Calculated properties

C in Fd-3m, Hg on C's site, charge -1, spin 1/2, about C3v symmetry, nucleus: C with 3 C at 1.48 to 1.51 Å and 1 Hg at 1.92 Å, 3.12 Å from the atom with the most spin, mean of 3 alike / DD-PBE0 on HSE06 geometries / A$_{iso}$(¹³C): 2.50 MHz / b(¹³C) (where A∥ = a + 2b): 6.02 MHz / site spin magnetisation (Voronoi-cell integration): 0.046 electrons